Simulation summary

Task: estimate the r²SCAN result for Ru<sub>2</sub>SrNaO<sub>8</sub> (I-4).
Answer: Weiss constant θ -2.7 K

Task: estimate the r²SCAN result for RuNaCs<sub>2</sub>F<sub>6</sub> (Fm-3m).
Answer: avg. Bader vol. (Cs) 30.6 Å3, avg. Bader vol. (Na) 8.5 Å3, avg. Bader vol. (Ru) 12.0 Å3 and avg. Bader vol. (F) 14.3 Å3